{"formula": "Ca2MgNi3H9", "sg": "P-3m1", "xc": "LDA", "near-Fermi-level density of states (DOS, window half-width ≈ 0.4 eV) [states/eV per atom]": 0.144}
{"formula": "AuPdSn2", "sg": "P-3m1", "xc": "PBE", "near-Fermi-level density of states (DOS, window half-width ≈ 0.4 eV) [states/eV per atom]": 0.370}
{"formula": "Ru5Pt3", "sg": "Pmm2", "xc": "PBE", "near-Fermi-level density of states (DOS, window half-width ≈ 0.4 eV) [states/eV per atom]": 1.196}
{"formula": "W3Mo2", "sg": "Fmmm", "case": "Nb-for-W substitution (next to 2 Mo and 6 W), 4.76% Nb doping", "xc": "r2SCAN", "near-Fermi-level density of states (DOS, window half-width ≈ 0.4 eV) [states/eV per atom]": 0.485}
{"formula": "TaWTe4", "sg": "P-6m2", "case": "I-for-Te substitution (next to 3 W), 6.25% I doping", "xc": "rev-vdW-DF2", "remark": "doubtful: the cells may differ in a second way, such as a distortion that only some of them made, so their differences needn't come from the stated change", "near-Fermi-level density of states (DOS, window half-width ≈ 0.4 eV) [states/eV per atom]": 0.465}
{"formula": "NbWSe2S2", "sg": "P3m1", "xc": "PBE+D3(BJ)", "near-Fermi-level density of states (DOS, window half-width ≈ 0.4 eV) [states/eV per atom]": 0.385}
{"formula": "(110) ZrGeSi surface", "sg": "F222", "case": "film 6.6 angstroms in thickness", "xc": "LDA", "near-Fermi-level density of states (DOS, window half-width ≈ 0.4 eV) [states/eV per atom]": 0.546}
{"formula": "γ-MoC", "sg": "P-6m2", "xc": "PBEsol", "near-Fermi-level density of states (DOS, window half-width ≈ 0.4 eV) [states/eV per atom]": 0.229}
{"formula": "Fe", "sg": "I4/mmm", "case": "Pt substituting for Fe, 1 in 32", "xc": "PBE", "near-Fermi-level density of states (DOS, window half-width ≈ 0.4 eV) [states/eV per atom]": 1.306, "spin polarization ratio near the Fermi energy [%]": 2.12, "total magnetic moment per cell [μB]": 2.297, "maximum atom-resolved spin moment [μB]": 1.815}
{"formula": "Ba2LaCu2TaO8", "sg": "P4/mmm", "case": "N-for-O substitution (2-fold site), 1 of 16 replaced", "xc": "WC", "remark": "doubtful", "near-Fermi-level density of states (DOS, window half-width ≈ 0.4 eV) [states/eV per atom]": 0.326}
{"formula": "ZrMoS4", "sg": "Pmma", "case": "Br-for-S substitution (next to 2 Mo and 1 Zr), 6.25% Br doping", "xc": "LDA", "near-Fermi-level density of states (DOS, window half-width ≈ 0.4 eV) [states/eV per atom]": 0.515}
{"formula": "Hf6NiSb2", "sg": "P31m", "case": "In-for-Sb substitution, 1 of 6 replaced", "xc": "PBE", "near-Fermi-level density of states (DOS, window half-width ≈ 0.4 eV) [states/eV per atom]": 0.721}
{"formula": "NaLaNi4Si2", "sg": "P-6m2", "case": "neutral La interstitial, 32-atom cell", "xc": "LDA", "near-Fermi-level density of states (DOS, window half-width ≈ 0.4 eV) [states/eV per atom]": 0.638}
{"formula": "CaIrO3", "sg": "Cmcm", "case": "neutral Ir vacancy, 30-atom cell", "xc": "SCAN", "remark": "doubtful", "near-Fermi-level density of states (DOS, window half-width ≈ 0.4 eV) [states/eV per atom]": 0.262, "spin polarization ratio near the Fermi energy [%]": -4.32, "total magnetic moment per cell [μB]": 3.868, "maximum atom-resolved spin moment [μB]": 1.087}
{"formula": "Ti2NbN3", "sg": "P-1", "xc": "WC", "near-Fermi-level density of states (DOS, window half-width ≈ 0.4 eV) [states/eV per atom]": 0.412}
{"formula": "FeCo3Ni4B4", "sg": "Amm2", "xc": "vdW-DF-cx", "near-Fermi-level density of states (DOS, window half-width ≈ 0.4 eV) [states/eV per atom]": 0.863, "spin polarization ratio near the Fermi energy [%]": -26.32, "maximum atom-resolved spin moment [μB]": 2.233}
{"formula": "HfTiSi2", "sg": "Pmc21", "case": "Zr substituting for Ti, 25% Zr", "xc": "MS2", "near-Fermi-level density of states (DOS, window half-width ≈ 0.4 eV) [states/eV per atom]": 0.326}
{"formula": "Ta3SnS6", "sg": "P63/mcm", "case": "neutral Ta vacancy (site 2 of 2), 40-atom cell", "xc": "vdW-DF2", "near-Fermi-level density of states (DOS, window half-width ≈ 0.4 eV) [states/eV per atom]": 0.351}
{"formula": "ZrTiCSe", "sg": "R3m", "case": "Te substituting for Se, 1 in 7", "xc": "LDA", "near-Fermi-level density of states (DOS, window half-width ≈ 0.4 eV) [states/eV per atom]": 0.385}
{"formula": "W2Ta2S3Te3Se2", "sg": "P3m1", "xc": "LDA", "near-Fermi-level density of states (DOS, window half-width ≈ 0.4 eV) [states/eV per atom]": 0.497}
{"formula": "Mg2CdAs2", "sg": "P-4m2", "xc": "TPSS", "near-Fermi-level density of states (DOS, window half-width ≈ 0.4 eV) [states/eV per atom]": 0.141}
{"formula": "PtNi3GeSi", "sg": "P3m1", "case": "Pd-for-Pt substitution (10-fold site), 25% Pd doping", "xc": "r2SCAN", "near-Fermi-level density of states (DOS, window half-width ≈ 0.4 eV) [states/eV per atom]": 0.442}
{"formula": "TiTaAl6", "sg": "Cmmm", "case": "neutral Ta vacancy, cell size N_atoms = 32", "xc": "rev-vdW-DF2", "near-Fermi-level density of states (DOS, window half-width ≈ 0.4 eV) [states/eV per atom]": 0.333}
{"formula": "NbW2CN2", "sg": "C2", "case": "neutral N interstitial, 24-atom cell", "xc": "r2SCAN+D3(BJ)-ATM+SOC", "near-Fermi-level density of states (DOS, window half-width ≈ 0.4 eV) [states/eV per atom]": 0.258}
{"formula": "Nb2VCN2", "sg": "Amm2", "xc": "AM05", "near-Fermi-level density of states (DOS, window half-width ≈ 0.4 eV) [states/eV per atom]": 0.499}
{"formula": "VW2Ge3Si3", "sg": "Cm", "case": "Al-for-Si substitution (next to 2 Ge, 3 Si, 2 V and 3 W), 1 of 9 replaced", "xc": "r2SCAN+SOC", "near-Fermi-level density of states (DOS, window half-width ≈ 0.4 eV) [states/eV per atom]": 0.304}
{"formula": "TiTaC2", "sg": "R-3m", "xc": "r2SCAN", "near-Fermi-level density of states (DOS, window half-width ≈ 0.4 eV) [states/eV per atom]": 0.282}
{"formula": "TiAl4", "sg": "C2/m", "xc": "PBEsol", "near-Fermi-level density of states (DOS, window half-width ≈ 0.4 eV) [states/eV per atom]": 0.602}
{"formula": "FeB-type titanium monosilicide", "case": "Hf-for-Ti substitution, 25% Hf doping", "xc": "PBEsol", "near-Fermi-level density of states (DOS, window half-width ≈ 0.4 eV) [states/eV per atom]": 0.381}
{"formula": "MgCu2", "sg": "Fd-3m", "xc": "SCAN", "near-Fermi-level density of states (DOS, window half-width ≈ 0.4 eV) [states/eV per atom]": 0.373}
{"formula": "TaWSe4", "sg": "P-6m2", "case": "at a (0001) biaxial strain of +0.5%", "xc": "PBE+D3(BJ)", "near-Fermi-level density of states (DOS, window half-width ≈ 0.4 eV) [states/eV per atom]": 0.366}
{"formula": "Hf4AgZnAlGa5", "sg": "P-1", "xc": "PBEsol", "near-Fermi-level density of states (DOS, window half-width ≈ 0.4 eV) [states/eV per atom]": 0.505, "formation energy referenced to the C2/m phases of Hf4AgZnAl6 and Hf4AgZnGa6 [meV/atom]": -1.571}